Mo$_3$SSe$_3$Te$_2$, isolated sheet, biaxially strained in plane by +0.5%; HSE06@PBE; calculated bandgap: 1.9 eV
ZrGe$_3$O$_8$ (C222), (100) biaxial strain, ε = -2%; HSE06@PBE; calculated bandgap: 4.4 eV